Calculated properties

Formula & System & Theory & Remark & Oxygen-17 quadrupolar coupling C_Q [MHz] \\
\hline
InGaZnO₄ (amorphous) & O atom (bonded to 2 In, 1 Ga and 1 Zn at 1.84 to 2.27 Å), quenched structure 4, no defects & LAK on r2SCAN geometries & such values missed their lab check; a learned potential made the glass & -2.77 \\